GGA-PBE predicts that the (010) surface of brookite TiO2 (Pbca) (9.3 Å film) has a ⟨dNN⟩ of 1.851 Å, a geometric slab thickness excluding atomic radii of 8.894 Å and a shortest interatomic distance of 1.792 Å. SevenNet-0 (machine-learned potential) predicts that P substituting for S (site 2 of 2) in Pt2S2SeTe (P3m1) (1 in 8) (remark: doubtful: it includes the strain energy of another functional's geometry) has an energy of substitution of 0.20 eV.